Simulation summary

PBEsol predicts that Nb on Ge's site in zinc-blende GeSi (F-43m) (ordered model, charge +1, Nb relaxed off the site) (remark: from a small supercell, whose images affect the defect strongly) has a distance from Nb to Si (the 3 nearest Si among the neighbors of Nb and of its starting site) of 2.45 Å, a stretching force constant between Nb and Si (the 3 nearest Si among the neighbors of Nb and of its starting site) of 9.8 eV/Å², a distance from Nb to Si (the 4th nearest Si among the neighbors of Nb and of its starting site) of 2.74 Å, a stretching force constant between Nb and Si (the 4th nearest Si among the neighbors of Nb and of its starting site) of 2.8 eV/Å², a distance from Nb to Ge (the 3 nearest Ge among the neighbors of Nb and of its starting site) of 3.14 Å and a stretching force constant between Nb and Ge (the 3 nearest Ge among the neighbors of Nb and of its starting site) of 0.7 eV/Å².
HSE06 gives a Nb dopant on a C site (Nb<sub>C</sub>) in 4H-carborundum (4H polytype, quasi-cubic (k) C site, charge +2, 1 unpaired electron, Nb relaxed off the site) (remark: from a small supercell, whose images affect the defect strongly) a distance from Nb to Si (the 4th nearest Si among the neighbors of Nb and of its starting site) of 2.66 Å and a stretching force constant between Nb and Si (the 4th nearest Si among the neighbors of Nb and of its starting site) of 5.2 eV/Å².